First-principles data

## AuNi₃ in P6₃/mmc
PBEsol results
E_form: 0.1 eV per atom

## BiGeSbTe₄ in Cm
r²SCAN+rVV10 results
E_form: -0.1 eV per atom

## Hg6TeS5 in P31m
HSE06 results
remark: doubtful: it includes the strain energy of another functional's geometry
E_form: -0.2 eV per atom

## Mn2PtNi6 in C2/m
AM05 results
remark: doubtful: it includes the strain energy of another functional's geometry
E_form: 0.0 eV per atom

## Hf6Bi2P in P-62m
PBEsol results
E_form: -0.5 eV per atom

## CsO₂Yb in R3̄m
MACE-MPA-0 (machine-learned potential) results
remark: doubtful: it relaxed to a cell whose proportions differ from the given one's by over 8%
E_form: -2.0 eV per atom

## Ag4Ga in I-42m
r2SCAN results
E_form: 0.1 eV per atom

## CoSe₅Ta in Cmcm
r²SCAN+rVV10 results
E_form: -0.5 eV per atom

## Co₂Ni₃Zn₂ in R3m
SevenNet-l3i5 (machine-learned potential) results
E_form: 0.0 eV per atom

## FNaO₂Se in P2₁/m
r2SCAN results
E_form: -1.6 eV per atom

## TaW₈ in I4/mmm
LDA results
remark: doubtful: it includes the strain energy of another functional's geometry
E_form: 0.0 eV per atom

## O₉PbSn₄ in C2
MACE-MPA-0 (machine-learned potential) results
E_form: -1.6 eV per atom

## LaO₆Pb₂Ta in R3̄
MACE-MPA-0 (machine-learned potential) results
E_form: -2.5 eV per atom

## Ag₂BiIn₅Ni₂ in P3m1
PBEsol results
E_form: 0.0 eV per atom

## Co₆NbTi in Fm3̄m
RPA@r²SCAN results
E_form: -0.1 eV per atom

## Bi₂Hf₄InZr₂ in Amm2
HSE06 results
E_form: -0.3 eV per atom

## MgHg3STe3 in Pmm2
HSE06 results
remark: doubtful: it includes the strain energy of another functional's geometry
E_form: -0.5 eV per atom

## CuO₂Pd in R3̄m
RPA@r²SCAN results
E_form: -0.4 eV per atom

## Cd₄La₃Pd₄ in Immm
r²SCAN+D3(BJ)-ATM+SOC results
remark: doubtful: it includes the strain energy of another functional's geometry
E_form: -0.7 eV per atom

## Sr3Ta2ZrO9 in P-3m1
r2SCAN results
E_form: -3.3 eV per atom

## Al₂DyIr in Cmcm
PBEsol results
remark: not the ground state
E_form: -0.8 eV per atom

## AlIrO₄ in Pmmn
LAK results
remark: doubtful: it includes the strain energy of another functional's geometry
E_form: -1.9 eV per atom

## Sn₅SrTe₆ in C2/m
PET-OMat-S (machine-learned potential) results
E_form: -0.5 eV per atom

## Cd₃Hg₂STe₄ in R3m
PET-OMat-S (machine-learned potential) results
E_form: -0.3 eV per atom